DFT (r2SCAN) gives a Ga atom (bonded to 4 O; 2.77 Å from the defect) at an O vacancy holding one H (charge +1; as H on metal; the missing O was bonded to 3 Ga; nearest metals Ga at 1.8 Å, Ga at 1.8 Å, Ga at 2.0 Å, Zn at 2.9 Å and Ga at 3.0 Å) in amorphous gallium-zinc oxide (5:1 Ga:Zn) (remark: not checked against measurements; a learned potential made the glass; without the cell's charged background, about 0.2 eV higher per unit of positive charge; with the core hole its sign may differ) an initial-state Ga 1s core-level shift (CLS) from the mean Ga binding energy in the defect-free film of -0.17 eV and an initial-state Ga 1s core-level shift (CLS) from the same atom's binding energy in the pristine structure of 0.01 eV.